Calculated properties

Nb3CS2 in P-3m1, at 3 GPa by DFT (PBEsol) => volume 13.8 Å³/atom